Calculated properties

* In₂Al₂Si₁₁C₁₁O₆ (P3m1, trigonal): HSE06 hybrid DFT theoretical band gap 2.53 eV